## vacuum-separated Hf0.5Zr0.5O2 (011) slab containing 8 cation planes and constructed from the non-centrosymmetric orthorhombic structure (space group Pca2_1), polarized along c, alternating planes of hafnium and zirconium, 1 oxygen per 37 Å² of each face exchanged one-to-one for NH
r2SCAN on r2SCAN+rVV10 geometries results
remark: not checked against measurements; it may have no barrier to the lower form; sensitive to the arrangement of H; only metastable
E_vac(P+ face) − E_vac(P− face): -1.13 eV